Simulation summary

When AsBeCsO4 (Pna2_1) is calculated with r2SCAN, the electronic contribution to the dielectric constant is 2.76, the ionic dielectric constant is 3.97, the optical refractive index is 1.66, the refractive index anisotropy (Δn) is 0.008, the below-bandgap Fresnel reflectance is 0.062 and the electronic polarizability is 9.50 Å³ per formula unit.
When Ag2CdSe3SiTe (Cm) is calculated with r²SCAN+rVV10, the average vibrational frequency of the silver atoms is 75 cm^-1, the average vibrational frequency of the cadmium atoms is 90 cm^-1, the average vibrational frequency of the silicon atoms is 341 cm^-1, the average vibrational frequency of the tellurium atoms is 111 cm^-1 and the average vibrational frequency of the selenium atoms is 149 cm^-1.
When electrons in Ag2CdO4 (I41/amd) is calculated with r²SCAN+SOC (remark: The undoped crystal's own electrons and holes change the coefficient by 10 μV/K or more up to 10¹⁸ per cm³ at 600 K and up to 10¹⁹ at 900 K, and the second set's often at heavier doping and lower temperature too. Those values hang on the gap, and on giving electrons and holes the same relaxation time. r2SCAN usually makes a gap too narrow. HSE06 gives these bands a gap of 1.99 eV), the absolute Seebeck coefficient S(T = 600 K) at doping level N = 1e+18 cm⁻³ is -661 μV K⁻¹, the absolute Seebeck coefficient S(T = 600 K) at doping level N = 1e+19 cm⁻³ is -526 μV K⁻¹, the absolute Seebeck coefficient S(T = 600 K) at doping level N = 1e+20 cm⁻³ is -329 μV K⁻¹ and the absolute Seebeck coefficient S(T = 600 K) at doping level N = 1e+21 cm⁻³ is -139 μV K⁻¹.
We ran HSE06+SOC on electrons in HfZrO4 (Cmmm) and found that its maximum S²σ/τ at room temperature is 16 ×10¹⁰ W/(m K² s), its maximum S²σ/τ at 600 K is 47 ×10¹⁰ W/(m K² s) and its maximum S²σ/τ at 900 K is 85 ×10¹⁰ W/(m K² s).